* CdMn5Br12 in C2/m: r2SCAN+U+rVV10 formation energy -1.2 eV atom⁻¹
* rhombohedral Ag₂ZnSnCl₆ in No. 146: r²SCAN mean atomic volume 24 Å^3/atom
* triclinic C₄H₁₂Co₂N₂O₈P₂ in No. 2: r2SCAN+U+rVV10 effective hole mass parallel to a 7.7 m_e
* hexagonal Ba₂Mg₆Ag₃ in No. 189: r²SCAN barium 5d density of states at the Fermi energy per eV per barium atom 1.12, silver 4d density of states at the Fermi energy per eV per silver atom 0.029